{"compound": "trigonal hafnium zirconium platinum selenide HfZrPtSe₆", "space_group": "P3m1, trigonal", "system": "neutral Pt(Se) (site 5 of 6), 36-atom cell, from the pure elements", "method": "HSE06", "remark": "doubtful: it includes the strain energy of another functional's geometry", "E_form [eV]": 1.7}
{"compound": "Ta5W", "space_group": "Cmmm", "system": "neutral Ta vacancy (next to 12 Ta and 2 W), 24-atom cell, Ta-rich", "method": "PBEsol", "E_form [eV]": 3.7}